Calculated properties

1. amorphous InGaZnO4, O atom (bonded to 2 In, 1 Ga and 1 Zn; to 1 In, 1 Ga and 1 Zn without the defect; 3.98 Å from the defect) at interstitial H (charge -1; as a hydroxyl; nearest metals In at 2.6 Å, Zn at 2.6 Å, Ga at 2.7 Å, In at 2.7 Å and In at 2.7 Å): HSE06 on r2SCAN geometries (remark: such values missed their lab check; a learned potential made the glass; metals trap two of the electrons, and in HSE06 such forms are almost never as stable as charge +1; the sign means little, as η is near 1) ¹⁷O NMR quadrupolar coupling parameter C_Q -2.75 MHz
2. Sr and Si co-doped wurtzite GaN (8.33% and 8.33% of cation sites, respectively), zero stress, one Ga40Sr4Si4N48 special quasirandom structure (SQS): r2SCAN meta-GGA (remark: not checked against measurements) stiffened longitudinal acoustic velocity along c 7.53 km/s
3. single Mn atom on free-standing ML 1H-TaS2 with one empty S column: RPBE on rev-vdW-DF2 geometries (remark: not checked against measurements; assumes that the spin changes freely) through-plane migration barrier across the sheet from the landing site 2.14 eV
4. gaseous Ru(CO)4(NMe3)⁺, doublet, cation of: tetracarbonyl(trimethylamine)ruthenium: ωB97X-D3(BJ) θ_max(C–Ru–N) 170 deg
5. (1 1 0)-oriented AlCu surface in #12, outer planes as cut: Al/Cu/Al/Cu at depths of 0.0/0.5/0.8/1.0 Å, axes: 12.1 × 4.1 × 6.9 Å: r2SCAN+rVV10//rev-vdW-DF2 (remark: not checked against measurements) work function 4.58 eV
6. an isolated pair of neutral Be and Sr atoms, lowest electronic state found: scalar-relativistic r2SCAN E(HOMO) at a distance of 2.4 Å -3.25 eV, E(HOMO) at a distance of 2.6 Å -3.00 eV, E(HOMO) at a distance of 2.8 Å -3.29 eV, E(HOMO) at a distance of 3 Å -3.37 eV
7. ZrSi2-type LuGe2, r2SCAN-optimized geometry with lattice parameters c < a < b: PBEsol + Boltzmann transport with a constant mean free path (remark: not checked against measurements) three-axis average of the transverse orbital MR at a field-mean free path product of 100 T nm 1.9 %, three-axis average of the transverse orbital MR at a field-mean free path product of 1000 T nm 47 %, ordinary (orbital) longitudinal magnetoresistance averaged over three axes at a field–mean-free-path product of 100 T nm 0.90 %, ordinary (orbital) longitudinal magnetoresistance averaged over three axes at a field–mean-free-path product of 1000 T nm 20 %
8. amorphous In-Ga-O with In:Ga = 3:1, O atom (bonded to 1 In and 2 Ga; 3.82 Å from the defect) at interstitial H (charge +1; as a hydroxyl; nearest metals Ga at 2.5 Å, In at 2.7 Å, Ga at 2.9 Å, Ga at 3.2 Å and In at 3.2 Å): HSE06 on r2SCAN geometries (remark: such values missed their lab check; a learned potential made the glass) ¹⁷O NMR quadrupolar coupling parameter C_Q 6.31 MHz
9. AlN in #186, periodically ordered alloy containing 1 As_N per 8 N lattice sites, WZ structure, P3m1 Al8N7As cell, charge state q = 0, (10-10)[-12-10] shear loading, other σ_ij = 0: HSE06 on r2SCAN geometries (remark: not checked against measurements; earlier instabilities weren't tested) ideal shear strength (estimated at the r2SCAN peak strain) 12.9 GPa
10. tetragonal P42/nmc phase of ZrO2 with Al (3.12% of cation sites) and Gd (3.12% of cation sites), charge-balanced by vacancies on 1.56% of the O sublattice, zero stress, one Zr30AlGdO63 special quasirandom structure (SQS): r2SCAN meta-GGA (remark: not checked against measurements) ε_∞ (mean) 4.97
11. Si2Cl6 adsorbed on hydroxylated m-HfO2(-111), 2.3 terminal + 2.3 bridging OH nm⁻², coverage 0.76 per nm², reacted: split into Si2Cl5 (on Hf and O) and Cl (on Hf), 1 Si-Cl bond opened: ωB97M-V//r2SCAN+rVV10 (remark: not checked against measurements; other products may be lower) reactive adsorption energy from the gas (negative if exothermic) -3.04 eV
12. amorphous Si3N4 surface with 4.3 NH2 nm⁻² and 4.3 NH nm⁻², SnCl4 adsorbed, surface cell area 1.16 nm²: r2SCAN+rVV10 (remark: one patch of a glass that a learned potential made; the slab has a lower form) supercell dipole moment change due to adsorption, positive when the positive end points to the vacuum -1.42 e Å, zero-point energy correction to the adsorption energy 0.07 eV, adsorption entropy from harmonic vibrational frequencies at 250 °C and 1 bar -190 J/(mol K)
13. bixbyite In2O3 in #206, V_{O}, charge +1, spin 1/2, about C1 symmetry, nucleus: In with 5 O at 2.11 to 2.16 Å, 4.06 Å from the atom with the most spin: r2SCAN on HSE06 geometries (remark: probably depends on the cell's size) indium-115 quadrupole coupling constant eQV_zz/h 213 MHz, ∫(ρ↑ − ρ↓) dV over the atom's Voronoi cell 0.080 electrons
14. perovskite-type SrTiO3 in which lanthanum replaces 1 of the strontium atoms and aluminum replaces 1 of the titanium atoms in 4 formula units, lowest arrangement found, (001) film clamped to the lattice of SrMoO3, space group P1, pseudocubic axes a ≤ b: PBEsol on r2SCAN+rVV10 geometries (remark: not checked against measurements; for one orientation of the dopants) mean Born effective charge Z*_aa of Sr 2.61 e, average Born dynamical charge of Sr along b 2.59 e, average dynamical effective charge of strontium in the c direction 2.57 e, mean Born effective charge Z*_aa of La 4.33 e, average Born dynamical charge of La along b 4.25 e, average dynamical effective charge of lanthanum in the c direction 4.10 e
15. pseudomorphic Re on Ir(111): rev-vdW-DF2 (remark: the same calculation in r2SCAN+rVV10 missed its lab check on wetting) layer 1 addition energy per atom, relative to the equilibrium bulk metal (negative: wets) 0.11 eV, per-atom energy of added monolayer 2 with the unstrained bulk metal as zero -0.19 eV, per-atom energy of added monolayer 3 with the unstrained bulk metal as zero -0.03 eV, surface energy change Δγ at 1 ML, with the film metal referenced to its bulk 0.28 J/m^2, average energy per atom to desorb the whole first monolayer as free atoms 7.97 eV, energy per atom to bury the first monolayer beneath the top substrate layer -0.75 eV
16. zincblende AlN with 8.33% Y cation substitution, zero stress, one Al44Y4N48 special quasirandom structure (SQS): r2SCAN meta-GGA (remark: not checked against measurements) E − E_wz 91.7 meV per formula unit